First-principles data

## pyrite-type ruthenium diselenide
r2SCAN results
E_form: -0.52 eV/atom
experiment: formation enthalpy = -38.6 kcal/mol (298 K)

## Ca5SrGe2O2 [I4/mmm]
MACE-MPA-0 (machine-learned potential) results
E_form: -1.59 eV/atom

## Zr2Ru3Si [R-3m]
N12 results
E_form: -0.67 eV/atom

## Ga2SbBi [I-42d]
HSE06 results
E_form: -0.14 eV/atom

## Ta3HfP4 [Pm-3m]
r2SCAN-L results
E_form: -0.61 eV/atom

## Ga2InZn3Pd3Rh3 [Cmm2]
r2SCAN+SOC results
E_form: -0.58 eV/atom

## NiPtMo2 [Pmmm]
BEEF-vdW results
E_form: -0.12 eV/atom

## CoAu2CuSn2 [Immm]
HSE06 results
remark: not the ground state; doubtful
E_form: -0.08 eV/atom

## RbCsH4N2 [Pm]
optPBE-vdW results
E_form: -0.38 eV/atom

## NbZrAs [I4/mmm]
TM results
E_form: -0.97 eV/atom

## InCaN [P4/nmm]
optB88-vdW results
E_form: -0.87 eV/atom

## Cd2Pb2S3Se [R-3m]
r2SCAN+rVV10 results
remark: doubtful: it includes the strain energy of another functional's geometry
E_form: -0.72 eV/atom